Computed values

[r2SCAN+rVV10] α-cristobalite SiO2(101) slab bearing 4.9 single silanols (≡Si-OH) per square nanometer of surface, band of the O-H stretch of weakly hydrogen-bonded OH bonded to Si (the higher in wavenumber of 2 such; 3 modes per cell) at the reacting site before the step O-H* + HfBr4 → O-HfBr3* + HBr, A_cell = 1.6 nm² (remark: such values missed their lab check in r2SCAN+rVV10): mean harmonic wavenumber weighted by IR intensity = 3772 cm^-1, harmonic wavenumber after deuteration (H → D) = 2747 cm^-1